According to PBEsol, tetragonal rubidium hexachlorotellurate (No. 87) has a G_VRH of 4.13 GPa, a Young's modulus E in the Hill approximation of 10.95 GPa, an elastic stiffness constant C11 of 20.26 GPa, an elastic stiffness constant C12 of 5.90 GPa, an elastic stiffness constant C13 of 7.69 GPa and an elastic stiffness constant C33 of 13.06 GPa.
At the PET-OMat-S (machine-learned potential) level, tetragonal AlCu₂AgS₄ (No. 121) shows a G_VRH of 16.36 GPa, a Young's modulus E in the Hill approximation of 45.71 GPa, an elastic stiffness constant C11 of 89.28 GPa, an elastic stiffness constant C12 of 73.25 GPa, an elastic stiffness constant C13 of 65.40 GPa and an elastic stiffness constant C33 of 82.86 GPa.
At the MACE-MPA-0+D3(BJ) (machine-learned potential) level, CsPbGaCl6 (P312) shows a G_VRH of 3.45 GPa, a Young's modulus E in the Hill approximation of 9.64 GPa, an elastic stiffness constant C11 of 25.19 GPa, an elastic stiffness constant C12 of 20.86 GPa, an elastic stiffness constant C13 of 11.84 GPa and an elastic stiffness constant C33 of 15.63 GPa.
According to PET-OMat-S (machine-learned potential), rhombohedral SnInCu (No. 166) has a G_VRH of 21.16 GPa, a Young's modulus E in the Hill approximation of 56.35 GPa, a relative energy E_rel (reference: F4̄3m structure) of 2.04 meV per atom, an isotropic Poisson ratio (VRH) of 0.331, a longitudinal sound velocity vl (polycrystalline) of 3.367 km/s and a polycrystalline transverse sound velocity of 1.691 km/s.
At the PET-OMat-S (machine-learned potential) level, cubic AlPdRuMn (No. 216) (remark: not the ground state) shows a G_VRH of 85.20 GPa, a Young's modulus E in the Hill approximation of 220.1 GPa, an elastic stiffness constant C11 of 254.3 GPa, an elastic stiffness constant C12 of 136.8 GPa, an elastic stiffness constant C44 of 109.3 GPa and an isotropic Poisson ratio (VRH) of 0.291.
At the PBEsol level, LiCa2BiO (P4/mmm) shows a G_VRH of 45.58 GPa, a Young's modulus E in the Hill approximation of 108.0 GPa, an elastic stiffness constant C11 of 119.6 GPa, an elastic stiffness constant C12 of 28.20 GPa and an elastic stiffness constant C13 of 32.97 GPa.
At the PET-MAD-S 1.6+D3(BJ) (machine-learned potential) level, orthorhombic YSO (No. 64) shows a G_VRH of 49.54 GPa, a Young's modulus E in the Hill approximation of 128.6 GPa, an isotropic Poisson ratio (VRH) of 0.298, a longitudinal sound velocity vl (polycrystalline) of 6.092 km/s, a polycrystalline transverse sound velocity of 3.267 km/s and a Debye temperature (elastic) of 428.1 K.
At the SevenNet-l3i5 (machine-learned potential) level, orthorhombic Ti₃VC₂Si₂ (No. 25) shows a G_VRH of 55.36 GPa, a Young's modulus E in the Hill approximation of 149.5 GPa, an isotropic Poisson ratio (VRH) of 0.350, a longitudinal sound velocity vl (polycrystalline) of 7.359 km/s, a polycrystalline transverse sound velocity of 3.536 km/s and a Debye temperature (elastic) of 504.9 K.
According to PET-MAD-S 1.6 (machine-learned potential), orthorhombic ordered Ge₀.₅Si₄.₅C (No. 25) has a G_VRH of 70.71 GPa, a Young's modulus E in the Hill approximation of 176.2 GPa, an isotropic Poisson ratio (VRH) of 0.246, an empirically estimated Vickers hardness of 10.68 GPa, a longitudinal sound velocity vl (polycrystalline) of 8.459 km/s and a polycrystalline transverse sound velocity of 4.908 km/s.
According to MACE-MPA-0 (machine-learned potential), tetragonal GaPt₃Ti₂ (No. 123) has a G_VRH of 42.21 GPa, a Young's modulus E in the Hill approximation of 117.0 GPa, an elastic stiffness constant C11 of 202.5 GPa, an elastic stiffness constant C12 of 183.9 GPa, an elastic stiffness constant C13 of 118.8 GPa and an elastic stiffness constant C33 of 301.9 GPa.
At the PBEsol level, monoclinic AlB₃P₄ (No. 8) shows a G_VRH of 100.7 GPa, a Young's modulus E in the Hill approximation of 241.2 GPa, a largest normal-mode wavenumber at the simulation cell's Brillouin-zone center of 725.3 1/cm, a BP–AlP mixing energy (P63mc endmembers as reference) of 242.4 meV per atom, an isotropic Poisson ratio (VRH) of 0.198 and an empirically estimated Vickers hardness of 15.20 GPa.
According to PBEsol+D3(BJ), cubic ordered Mg₀.₇₅Hg₀.₂₅S (No. 215) has a G_VRH of 14.84 GPa, a Young's modulus E in the Hill approximation of 41.25 GPa, an elastic stiffness constant C11 of 72.75 GPa, an elastic stiffness constant C12 of 57.07 GPa and an elastic stiffness constant C44 of 22.71 GPa.